CuNi6Ir [P4/mmm, #123], Pt atom occupying a Ni lattice site (next to 4 Ir and 8 Ni), 1 in 24 | DFT (PBEsol) | substitution energy 0.19 eV
CaNiGe [P4/nmm] | DFT-LDA | density of states within about 0.4 eV of the Fermi level 0.744 states/eV per atom